Simulation summary

Sn₃P₄ (P-43m); HSE06; E_f 0.1 eV/atom
YGaCl₆ (R-3), using the BiGaCl₆ cell parameters; r²SCAN; K0 24 GPa
NbMoTi6 (P4/mmm); r²SCAN; calculated VBM–CBM gap 0.0 eV
Mg₂In₃MnS₈ (R-3m); CHGNet 0.3.0 (machine-learned potential); volume 22 A^3/atom